DFT results

| Crystal | Space group | Case | Functional | Remark | Result |
|---|---|---|---|---|---|
| WHfTiS6 | P312 | - | PBEsol | - | calculated energy gap 0.00 eV |
| TaAs | I41md | As-site Nb (Nb_{As}), 1 in 18 | PBEsol | - | ΔE_sub 3.85 eV |
| ordered KTa0.5Nb0.5O3 | Imm2 | - | PET-OMAD-S+D3(BJ) (machine-learned potential) | doubtful | V/N 12.5 Å³ per atom |
| Nb2MoVS8 | Imm2 | P substituting for S (site 1 of 4), 1 in 16 | r2SCAN+D3(BJ) | - | density of states within about 0.4 eV of the Fermi energy 0.585 states/eV per atom |
| Pd4Cu5 | Immm | neutral Pd vacancy, 27-atom cell, Cu-rich | HSE06 | doubtful: it includes the strain energy of another functional's geometry | defect formation energy 1.07 eV |
| Li4SeO5 | C2/c | Se-site vanadium, 1 in 4 | r2SCAN | - | M_tot per cell 1 Bohr magnetons; maximum atom-resolved spin moment 0.482 Bohr magnetons |
| (110)-oriented ZrAuZn2 surface | Fm-3m | 9.0 Å film | PBEsol | - | work function φ 4.35 eV |
| Ta2CrMn8Al | P3m1 | neutral Mn-site vacancy (V_{Mn}) (next to 3 Al, 6 Mn and 3 Ta), 36-atom cell | PBEsol+DMFT | - | largest paramagnetic-state d-shell local moment at long times 2.727 Bohr magnetons; largest instantaneous d-shell magnetic moment 3.262 Bohr magnetons |